Simulation summary

| formula | space group | functional | remark | mixing enthalpy with respect to C2/m Zr<sub>2</sub>TiSe<sub>6</sub> and C2/m Hf<sub>2</sub>TiSe<sub>6</sub> [meV atom⁻¹] |
|---|---|---|---|---|
| HfZrTiSe6 | Cm | LDA | doubtful: it includes the strain energy of another functional's geometry | 0.169 |